Simulation summary

Mo3Al [Pm-3n]
functional: PBEsol on rescaled r2SCAN geometries
remark: not checked against measurements
bulk Sharvin conductance per unit area in the [1-21] direction at 300 K: 0.506 ×10¹⁵ S/m²

dissociation of adsorbed CHC(C)NH2 into adsorbed CC(C)NH2 and H on Co(0001)
functional: RPBE//rev-vdW-DF2
reaction barrier measured from the adsorbed reactant: 0.74 eV

wurtzite GaN [P63mc], interstitial N next to interstitial N, charge +1, spin 1/2, about C1 symmetry, nucleus: N with 1 N at 1.39 Å and 3 Ga at 1.95 to 2.05 Å, 1.39 Å from the atom with the most spin
functional: r2SCAN on HSE06 geometries
remark: in a test radical the isotropic part was over 25% off the all-electron value
isotropic hyperfine parameter A_iso of ¹⁴N: 7.66 MHz
¹⁴N anisotropic hyperfine constant b (A∥ = a + 2b): 3.18 MHz

gas-phase dissociative electron attachment e⁻ + Cr(acac)3 → Cr(acac)2 + acac⁻, acac: acetylacetonato
functional: r2SCAN-D4//ωB97X-D3(BJ)
remark: not checked against measurements
thermodynamic threshold energy at 0 K: 0.90 eV

polar orthorhombic (Pca21) ZrO2 with Sc on 6.25% of the cation sites and F on 3.12% of the anion sites, stress-free, one quasi-random Zr30Sc2O62F2 cell, single domain, axis 1 the long one and 3 along the polarization as counted from fluorite
functional: hybrid DFT (HSE06)
remark: not checked against measurements
piezoelectric strain coefficient d33: -1.4 pm/V
piezoelectric strain coefficient d31: -4.4 pm/V
piezoelectric strain coefficient d32: -2.5 pm/V
piezoelectric strain coefficient d15: -4.4 pm/V
piezoelectric strain coefficient d24: 6.5 pm/V
effective thin-film piezoelectric constant d33,f, clamped in plane, along c: -3.30 pm/V

pristine C54 TiSi2(001), Cl atom (bonded to Ta, and to Ti of the surface; one of 4 alike) of intact adsorbed TaCl5, adsorption density 0.64 nm⁻²
functional: PBEsol ΔSCF on r2SCAN+rVV10 geometries
remark: not checked against measurements; the thin slab distorts; the surface is metastable, as it has a lower form; at best metastable, as a reacted form is lower
chemical shift ΔE_b of the Cl 2p3/2 photoelectron line against TaCl5 vapour (Cl on Ta, 2.32 Å from its non-hydrogen neighbour) once the substrate's work function before adsorption is added: -3.02 eV

bixbyite In2O3 [Ia-3], F(i) defect, charge 0, spin 1/2, about C1 symmetry, nucleus: In with 6 O at 2.11 to 2.24 Å, 4.64 Å from the atom with the most spin
functional: r2SCAN on HSE06 geometries
quadrupolar coupling constant C_Q of ¹¹⁵In: 107 MHz
site spin magnetisation (Voronoi-cell integration): 0.001 electrons

rutile SnO2 STGB with boundary plane (302) and tilt axis [010]
functional: DFT (r2SCAN)
remark: a lower structure may exist
largest cavity radius, center to nearest nucleus: 2.22 Å